antimony(III) telluride (C2/m), holes; HSE06+SOC; Seebeck coefficient at 300 K (doping 1e+21 per cm³): 28 μV/K
GaSbS3 (Pnma), CB electrons; r2SCAN+SOC; highest power factor over relaxation time (with a coefficient of at least 100 microvolt per K, 600 K): 11 ×10¹⁰ W/(m K² s)